First-principles data

- the reaction Ru(C6H6)(chd)(g) + 3/2 HCHO(g) → Ru(s) + C6H6(g) + 3 C2H2(g) + 3/2 CO(g) + 5/2 H2(g), chd: 1,3-cyclohexadiene: r2SCAN+rVV10//rev-vdW-DF2 (remark: this method missed its lab check, putting depositions too far uphill) ΔEel for the reaction 7.27 eV, ΔG_rxn (200 °C, each gas at 1 bar) 2.57 eV, ΔG_rxn (300 °C, each gas at 1 bar) 1.75 eV, ΔG_rxn (400 °C, each gas at 1 bar) 0.92 eV
- reaction WOCl4(g) + 1/2 (CH3)2NNH2(g) → W(s) + CO(g) + 1/2 N2(g) + 4 HCl(g): RPBE//rev-vdW-DF2 (remark: this method missed its lab check, putting depositions too far uphill) ΔEel for the reaction 2.79 eV, ΔG_rxn (200 °C, each gas at 1 bar) -0.36 eV, ΔG_rxn (300 °C, each gas at 1 bar) -0.92 eV, ΔG_rxn (400 °C, each gas at 1 bar) -1.48 eV